Calculated properties

compound, method, shortest Co–Si bond length between adsorbate and surface [Å], shortest cobalt-cobalt bond from adsorbate to surface [Å], d_Co–N of the adsorbed species [Å], d_N–O of the adsorbed species [Å]
Co(NO) on Si-terminated CoSi2(111), rev-vdW-DF2, 2.34, 2.65, 1.64, 1.16